Simulation summary

compound	space group	case	theory	remark	result
MgBeCd4Se2Te4	C2, #5	-1% [010] uniaxial strain	DFT (PBEsol)	doubtful	mean high-frequency relative permittivity 7.901; n_avg (long-wavelength limit, mean over directions) 2.811
NaIn2I3	Immm	-3% biaxial strain in the (010) plane	PBE0+SOC	-	calculated Eg^dir 2.837 eV
SrRhNiGa2	I-4m2	-	PET-OMat-S (machine-learned potential)	-	bulk modulus B 69 GPa
ZrSbSe	Immm, #71	-	MACE-MPA-0 (machine-learned potential)	-	volume 23.4 A^3/atom
Cd2Si2AsSb3	C2, #5	-	DFT-LDA	-	volume 27.5 A^3/atom
SrHfPd2Al	I-4m2, #119	-	DFT (PBEsol)	-	electron-phonon resistivity at 300 K 63.8 μΩ cm
ZnSc2GeN4	I-4, #82	at the lattice parameters of ZnSc2SnN4	r2SCAN meta-GGA	without LO-TO splitting	ω_max(Γ) 630 cm^-1
ordered CdS0.2Te0.8	I-4, #82	-	DFT-LDA	-	formation enthalpy -0.42 eV atom⁻¹
Pd3Au	I4/mmm, #139	at 4 GPa	HISS	doubtful: it relaxed to a cell whose proportions differ from the given one's by over 8%; without LO-TO splitting	ω_max(Γ) 207 cm^-1
Zn4SSe2Te	I-4	-	Stillinger-Weber (force field)	-	stiffness matrix element C44 38.85 GPa; Hill-averaged Poisson ratio 0.309; vL (polycrystal) 4.853 km s⁻¹; isotropic aggregate VS 2.553 km s⁻¹; Debye temperature (elastic) 296.6 K
strontium zinc oxide	R-3m, #166	-	DFT (PBEsol)	-	frequency of the lowest Γ-point optical mode (negative values denote imaginary frequencies) 62.21 cm^-1; mean high-frequency relative permittivity 4.765; n_avg (long-wavelength limit, mean over directions) 2.183; signed birefringence (nε − nω) -0.074
ordered W1.5Mo1.5Al	P-4m2, #115	-	DFT (PBEsol)	-	calculated VBM–CBM gap 0.00 eV